Computed values

According to r2SCAN+rVV10, Cs2RbTlI4 [P2/m] has a d_NN(Tl–I) of 3.55 angstrom, a d_NN(Rb–I) of 3.62 angstrom and a d_NN(Cs–I) of 3.77 angstrom.
At the r2SCAN level, Y3Al2Si4 [C2/m] shows a shortest Si–Si bond length of 2.36 angstrom, a d_NN(Al–Si) of 2.39 angstrom and a d_NN(Y–Si) of 3.02 angstrom.
According to r2SCAN+rVV10, RbNa2AcBr6 [R3] has a d_NN(Na–Br) of 2.89 angstrom, a d_NN(Ac–Br) of 3.05 angstrom and a d_NN(Rb–Br) of 3.32 angstrom.
At the r2SCAN level, Rh2TiGa [Fm-3m] shows a d_NN(Rh–Ga) of 2.63 angstrom and a d_NN(Rh–Ti) of 2.63 angstrom.